| Formula | Space group | Case | Theory | Shortest Cr–C bond length, q = +3 [Å] | off-centre displacement of the Cr atom at charge +3 [Å] | Shortest Cr–C bond length, q = +2 [Å] | off-centre displacement of the Cr atom at charge +2 [Å] | Shortest Cr–C bond length, q = +1 [Å] | off-centre displacement of the Cr atom at charge +1 [Å] |
|---|---|---|---|---|---|---|---|---|---|
| 3C-SiC | F-43m | Cr on C's site | DD-RSH-CAM | 2.14 | 1.34 | 2.10 | 1.38 | 2.12 | 1.37 |